DFT results

PBEsol gives Ba₂SrZn [P4mm] a minimum optical phonon frequency ω_min at the Γ point (imaginary modes negative) of 36.47 cm⁻¹.
MACE-MPA-0 (machine-learned potential) gives NaRhS2 [P-3m1] a minimum optical phonon frequency ω_min at the Γ point (imaginary modes negative) of 101.0 cm⁻¹.
SevenNet-l3i5 (machine-learned potential) predicts that TiCoAl [P6₃/mmc] has a minimum optical phonon frequency ω_min at the Γ point (imaginary modes negative) of 54.40 cm⁻¹.
PBEsol predicts that LaO₃ [Cmcm] has a minimum optical phonon frequency ω_min at the Γ point (imaginary modes negative) of 76.90 cm⁻¹.